{"formula": "underdense amorphous InGaZnO4 of density 5.53 g/cm³", "case": "O atom (bonded to 1 In and 2 Ga at 1.80 to 2.08 Å), melt-quench model no. 7, without defects", "xc": "DFT (r2SCAN)", "remark": "such values missed their lab check; a learned potential made the glass", "¹⁷O C_Q [MHz]": 5.37, "quadrupolar asymmetry": 0.19}